Simulation summary

At the PET-OMAD-S (machine-learned potential) level, a 2D form of ordered Mg0.5Cd0.5I2 shows a lowest optical phonon frequency at Γ (imaginary shown as negative) of 44.10 cm-1.
At the RPBE level, orthorhombic TiIrO4 (space group Cmmm) (shear strain of +3.6% between the [010] and [100] directions) shows an electronic DOS in a window of about ±0.2 eV centered on the Fermi energy of 0.397 states/eV per atom.
At the DFT (LDA) level, trigonal Mo2S2SeTe (space group P3m1) (+1% biaxial strain in (0001), no Poisson relaxation) shows a lowest optical phonon frequency at Γ (imaginary shown as negative) of 27.57 cm-1.
According to DFT-PBEsol, cubic perovskite BaRuO3 (space group Pm-3m) (same cell size and shape as BaFeO3) has a mean nearest-neighbour distance of 2.105 Å and a mean distance d_avg of the 6 nearest atoms from the Ru site of 1.944 Å.
At the DFT (r2SCAN) level, 19H-SiC (space group P3m1) shows a lattice constant a of 3.077 Å, a c lattice constant of 47.84 Å, a calculated density of 3.225 g/cm3, a mean nearest-neighbour distance of 1.884 Å and a minimum Si–neighbor distance d_min of 1.883 Å. When SiC (P3m1) is measured, a = 3.08, c = 47.85 Å (19H). When SiC (6H, P63mc) is measured, the density is 3.22 g/cm³ (ceramic, commercial pressure-densified, proprietary additives).
At the MACE-MPA-0 (machine-learned potential) level, HfZr2O6 (space group Immm) shows a cell volume per atom of 11.3 Å^3/atom.
According to DFT (r2SCAN), HfTi3N4 (space group Pm-3m) has a ΔEf of -1.95 eV/atom.
According to DFT-PBEsol, hexagonal Ga3V3N8 (space group P-6) (+2% biaxial strain in (0001), no Poisson relaxation) has a mean nearest-neighbour distance of 1.807 Å, a d_min(Ga–first shell) of 1.858 Å and a longest Ga–neighbour distance in the first coordination sphere of 2.029 Å.
According to DFT-PBE, t-ZrO2 ((001) in-plane biaxial strain of +1.5%) has a one-third of the trace of the high-frequency dielectric tensor of 5.519, a directionally averaged long-wavelength refractive index of 2.349 and a refractive index difference ne − no of -0.194. In experiments on ZrO2 (tetragonal, P42/nmc), the refractive index is 2.05 (film, visible region, approximate). In experiments on unstrained ZrO2 (phase not stated), the size of the birefringence is 0.07. In experiments on unstrained ZrO2 (tetragonal, P42/nmc), the electronic permittivity is 4.9 (average over directions).
At the DFT-PBEsol level, tetragonal ordered W0.5Mo0.5O3 (space group P4mm) shows a lowest optical phonon frequency at Γ (imaginary shown as negative) of -410.0 cm-1.
According to PET-MAD-S 1.6 (machine-learned potential), tetragonal Lu3Si2F (space group P-4m2) (remark: doubtful: it relaxed to a cell whose proportions differ from the given one's by over 8%) has a ΔEf of -1.14 eV/atom.
According to EAM (force field), CoNiCu2 (space group P3m1) has a cell volume per atom of 11.5 Å^3/atom.
According to HSE06@PBE, hexagonal diamond Si ((0001) in-plane biaxial strain of -2.25%) has a calculated Eg of 0.97 eV. As measured, unstrained Si (4H, P63/mmc) has an optical gap of 1.2 eV (single crystal).
At the SevenNet-0 (machine-learned potential) level, a 2D form of NiClI (under an in-plane biaxial strain of -1%) shows a strain energy Es of 1.537 meV per atom and an average in-plane stress (tensile positive) of -0.630 N/m.
At the DFT-PBE level, orthorhombic HfZrVN3 (space group Imm2) ((001) in-plane biaxial strain of -1%) shows an electronic DOS in a window of about ±0.2 eV centered on the Fermi energy of 0.407 states/eV per atom, a spin polarization P close to the Fermi level of 20.01 % and a maximum site-projected spin moment of 1.310 μ_B.
At the MEAM (force field) level, MnFeNi2 (space group Pmmm) (-2% biaxial strain in the (001) plane) shows a strain energy Es of 8.881 meV per atom and a mean in-plane stress σ∥ (positive = tensile) of -6.208 GPa.
According to DFT (r2SCAN), trigonal InBNP (space group P3m1) has a ΔEf of -0.24 eV/atom.
According to vdW-DF2, hexagonal NbC (space group P63/mmc) has an electronic DOS in a window of about ±0.2 eV centered on the Fermi energy of 0.491 states/eV per atom and a mean magnitude of the group velocity on the Fermi surface of 5.512 10⁵ m/s.
At the DFT (LDA) level, SiS2-type BeBr2 ([001] axis strained uniaxially by -3.6%) shows a calculated min. direct gap of 4.957 eV.
At the DFT-PBEsol level, TiYAl2O6 (space group P4/mmm) (at 20 GPa) shows a cell volume per atom of 8.9 Å^3/atom.
According to DFT-PBEsol, rhombohedral Rb2O6IBr (space group R3m) (+1.5% biaxial strain in (10-10), no Poisson relaxation) has a strain energy Es of 1.176 meV per atom and a mean in-plane stress σ∥ (positive = tensile) of 0.658 GPa.
At the DFT-PBE level, B2 CsBr ((110) in-plane biaxial strain of +2.4%) shows a lowest optical phonon frequency at Γ (imaginary shown as negative) of 41.16 cm-1.
According to DFT-PBE, tetragonal PbZn4S5 (space group I-4m2) (same cell size and shape as CdZn4S5) (remark: doubtful) has an electron effective mass of 0.90 m_e.
According to DFT-PBE, BaCaYPO6 (space group F-43m) has a lowest optical phonon frequency at Γ (imaginary shown as negative) of -55.91 cm-1 and a one-third of the trace of the high-frequency dielectric tensor of 4.276.